InN in the P63mc structure containing 8.9×10²⁰ oxygen impurities per cubic centimeter on 2.78% of the nitrogen lattice positions, periodically repeated neutral dopants, lattice constants fixed at the undoped r2SCAN values, no SOC by r2SCAN meta-GGA (remark: the same calculation in HSE06 missed its lab check) -> Fermi level above the valence band edge 1.581 eV, rise of the absorption edge 1.672 eV, optical effective mass of the electrons 0.431 m_e, unscreened plasma energy 1.69 eV
BAs:Ge (F-43m, [Ge] = 1.1×10²¹ cm⁻³, 3.12% of the B sublattice), periodically repeated neutral dopants, lattice constants fixed at the undoped r2SCAN values, no SOC by LAK on r2SCAN geometries (remark: the same calculation in HSE06 missed its lab check) -> Fermi level above the valence band edge 1.898 eV, optical effective mass of the electrons 0.389 m_e, unscreened plasma energy 2.01 eV
P63mc phase of InN incorporating 2.0×10²¹ Ge atoms per cm³ in place of 6.25% of its In atoms, periodically repeated neutral dopants, lattice constants fixed at the undoped r2SCAN values, no SOC by HSE06 on r2SCAN geometries (remark: this method missed its lab check) -> Fermi level above the valence band edge 2.540 eV, rise of the absorption edge 2.160 eV, optical effective mass of the electrons 0.516 m_e, unscreened plasma energy 2.31 eV
Ce-substituted Zn2SnO4 (P4122) (3.12% Zn-site substitution, [Ce] = 7.7×10²⁰ cm⁻³), charge-neutral periodic doping, site bonded to 4 oxygen atoms, cell fixed to the undoped r2SCAN lattice, no spin-orbit interaction by LAK on r2SCAN geometries (remark: the same calculation in HSE06 missed its lab check; the relaxation didn't fully converge; the Fermi level is uncertain) -> Fermi level above the valence band edge 3.264 eV, rise of the absorption edge 0.994 eV